| compound | system | functional | remark | axial component (A_∥ − A_iso)/2 of the ¹⁹⁵Pt hyperfine tensor [MHz] |
|---|---|---|---|---|
| m-ZrO2 | Pt dopant on a Zr site, charge +1, spin 1/2, about C1 symmetry, nucleus: Pt with 6 O at 1.93 to 2.10 Å, part of the defect, 1.93 Å from the atom with the most spin | hybrid DFT (HSE06) | transition-metal guests' couplings missed their lab check; the orbital term is left out, and may be large | -126 |
| AlN | Pt dopant on an Al site, charge -1, spin 1, about Cs symmetry, nucleus: Pt with 4 N at 2.11 to 2.17 Å, part of the defect and with the most spin | hybrid DFT (HSE06) | transition-metal guests' couplings missed their lab check; the orbital term is left out, and may be large | -88.7 |